Formula, Space group, System, Theory, Result
trigonal Hf9Ta2NbO3, "P-3m1, trigonal", under uniaxial strain of -1.5% in the [0001] direction, DFT (r2SCAN), average DOS within approximately ±0.4 eV of the Fermi level 0.544 states/eV per atom; strain energy per atom 3.691 meV atom⁻¹; uniaxial stress σ (positive in tension) -4.409 GPa
PbSnO3, Fd-3m, at 4 GPa, DFT (PBEsol), average DOS within approximately ±0.4 eV of the Fermi level 0.572 states/eV per atom
trigonal Ti2SiMoC4, "P3m1, trigonal", -, DFT (PBEsol), average DOS within approximately ±0.4 eV of the Fermi level 0.394 states/eV per atom
monoclinic HfTi2N3, "P21/m, monoclinic", -, DFT (LDA), average DOS within approximately ±0.4 eV of the Fermi level 0.368 states/eV per atom
orthorhombic Hf3Co6B3Si2Ge, "Fmm2, orthorhombic", -0.75% (001) biaxial strain, MVS, average DOS within approximately ±0.4 eV of the Fermi level 0.520 states/eV per atom
trigonal C4GeSi7, "P3m1, trigonal", -, DFT (LDA), average DOS within approximately ±0.4 eV of the Fermi level 0.189 states/eV per atom
monoclinic Cr2NbVO8, "P2/m, monoclinic", lattice fixed to that of Ti2NbVO8, AM05, average DOS within approximately ±0.4 eV of the Fermi level 0.334 states/eV per atom; DOS spin polarization near EF 94.76 %; maximum site-projected spin moment 2.387 Bohr magnetons
FePtSe4, P21/c, on the lattice of FeNiSe4, DFT (r2SCAN), average DOS within approximately ±0.4 eV of the Fermi level 0.668 states/eV per atom; modulus of rigidity (Hill average) 66.65 GPa; Hill-averaged Young's modulus 173.6 GPa; Poisson's ratio (Voigt–Reuss–Hill average) 0.303; polycrystalline longitudinal sound velocity 5.064 km/s; aggregate shear-wave velocity VS 2.694 km/s